First-principles data

When wurtzite ZnS (+1.6% uniaxial strain along [0001]) is calculated with DFT (PBE), the energy relative to the unstrained cell is 1.839 meV/atom and the uniaxial stress, positive in tension is 1.879 GPa.

We ran MS2 on B3 BeS (-1.5% uniaxial strain along [111]) and found that its energy relative to the unstrained cell is 2.211 meV/atom and its uniaxial stress, positive in tension is -3.239 GPa.

When zincblende SiC (+2.4% uniaxial strain along [110], other dimensions held) is calculated with PET-MAD-S 1.6 (machine-learned potential), the energy relative to the unstrained cell is 8.286 meV/atom and the uniaxial stress, positive in tension is 10.57 GPa.

When graphite (C) (space group P63/mmc) (+1.5% biaxial strain in the (0001) plane, other dimensions held) is calculated with GFN1-xTB (tight binding), the energy relative to the unstrained cell is 17.26 meV/atom and the mean in-plane stress, positive in tension is 20.76 GPa.

We ran DFT-LDA on TiSi₂C₃ (space group P3m1) (+0.75% biaxial strain in the (0001) plane) and found that its energy relative to the unstrained cell is 1.849 meV/atom and its mean in-plane stress, positive in tension is 3.574 GPa.

We ran DFT (PBE) on rocksalt LiCl (+3.6% biaxial strain in the (001) plane) and found that its energy relative to the unstrained cell is 5.740 meV/atom and its mean in-plane stress, positive in tension is 1.618 GPa.

We ran DFT-LDA on zinc-blende InP (space group F-43m) (+2% uniaxial strain along [111]) and found that its energy relative to the unstrained cell is 3.214 meV/atom and its uniaxial stress, positive in tension is 2.285 GPa.

When ceria (CeO2) (space group Fm-3m) (+1% biaxial strain in the (001) plane) is calculated with LAK, the energy relative to the unstrained cell is 2.720 meV/atom and the mean in-plane stress, positive in tension is 3.808 GPa.

When InAlPAs (space group Pmm2) (-0.5% biaxial strain in the (001) plane) is calculated with PET-OMAD-S (machine-learned potential), the energy relative to the unstrained cell is 0.341 meV/atom and the mean in-plane stress, positive in tension is -0.458 GPa.

We ran DFT (PBE) on ScAl₂N₃ (space group P3m1) (+3% uniaxial strain along [0001]) and found that its energy relative to the unstrained cell is 10.71 meV/atom and its uniaxial stress, positive in tension is 9.563 GPa.

We ran SevenNet-l3i5 (machine-learned potential) on MgZnSe2 (space group R-3m) (+1% biaxial strain in the (0001) plane) and found that its energy relative to the unstrained cell is 1.629 meV/atom and its mean in-plane stress, positive in tension is 1.272 GPa.

We ran DFT (PBEsol) on GaAl₂NP₂ (space group P3m1) (-2.25% biaxial strain in the (0001) plane, other dimensions held) and found that its energy relative to the unstrained cell is 13.42 meV/atom and its mean in-plane stress, positive in tension is -5.862 GPa.